DFT results

At the r2SCAN level, LiAlSiO4 (P6222) shows a formation energy from the elements of -3.00 eV per atom. In experiments on LiAlSiO4 (eucryptite), the formation enthalpy is -507.1 kcal/mol (298 K).
At the HSE06 level, diarsenic trioxide (Fdd2) shows a calculated bandgap of 4.76 eV. As measured, As2O3 (phase not stated) has a band gap of 4.0 eV (approximate value).
According to r2SCAN, Sr2RhAg (Fm-3m) has a formation energy from the elements of -0.16 eV per atom.
According to PBE, lithium arsenide (P6_3/mmc) has a magnetic moment per atom of 0.00 Bohr magnetons per atom.
At the HSE06 level, RbLuTe2 (R-3m) shows a calculated bandgap of 2.09 eV.
At the r2SCAN level, PbBeGeO4 (Cm) shows a formation energy from the elements of -2.01 eV per atom.
At the r2SCAN level, KMn3AsTe2 (C2/m) shows a maximum local magnetic moment of 4.19 Bohr magnetons, a magnetization of 0.00 T and a ferromagnetic stabilization energy relative to the lowest competing magnetic order of -368 meV per magnetic atom.
At the r2SCAN+U level, MnSnCl4 (Fdd2) shows a magnetic moment per atom of 0.00 Bohr magnetons per atom.
At the LDA level, iron trialuminide (P4_2/mnm) (compare: mixture) shows a V0 (LDA) of 14.84 Å³/atom and a LDA formation energy of -0.352 eV per atom. In the lab, FeAl3 (C2/m) shows a formation enthalpy of -25 kcal/mol, or -0.271 eV/atom (298 K).
According to r2SCAN, CdRhF6 (R-3) has a formation energy from the elements of -2.01 eV per atom.
At the r2SCAN level, Ba2NiIrO6 (Fm-3m) shows a density of 7.96 g/cc and a cohesion energy of 5.21 eV per atom.
According to r2SCANh, Cu2SiS3 (Cmc2_1) has a formation energy from the elements of -0.59 eV per atom.
According to r2SCAN+U, NiMnF4 (P2_12_12) has a formation energy from the elements of -2.62 eV per atom.
At the r2SCAN+rVV10 level, Fe2ZrBr10 (C2/m) shows a density of 4.46 g/cc, an energy relative to the most stable decomposition products of 27 meV/atom and a cohesion energy of 3.36 eV per atom.
According to r2SCAN, Rb2NaCrF5 (P4/mmm) has a density of 3.67 g/cc, an energy relative to the most stable decomposition products of 106 meV/atom and a cohesion energy of 4.05 eV per atom.
According to r2SCAN+rVV10, AgPN2 (I-42d) has a G of 88 GPa and an elastic modulus (E) of 231 GPa.